First-principles data

Ca2ZnWO6 (space group I4/m), on the lattice of Sr2ZnWO6 | HSE06 | onset of strong absorption (10 per μm) 4.782 eV | reflectance at 589 nm 13.19 % | refractive index at 589 nm 2.140 | extinction coefficient at 589 nm 0.000 | refractive index at 193 nm 1.890 | extinction coefficient at 193 nm 1.274
Ge6 S1 Se3 Te2 (space group P3m1) | GGA-PBEsol | volume 22.7 Å³/atom
Sr₂Hf₂ZrO₈ (strontium hafnium zirconium oxide) (space group C2/m) | HSE06 | calculated band gap 5.70 eV
Zr₃ReAl₃Si₂ (zirconium rhenium aluminum silicide) (space group P6̄2m) | GGA-PBEsol | formation energy -0.61 eV/atom